barite-type RbClO4
functional: r2SCAN
crystal density: 3.07 g/cc
ΔE vs. competing phases: 18 meV atom⁻¹
energy of cohesion: 2.98 eV atom⁻¹
expt.: density 3.01 g/cm³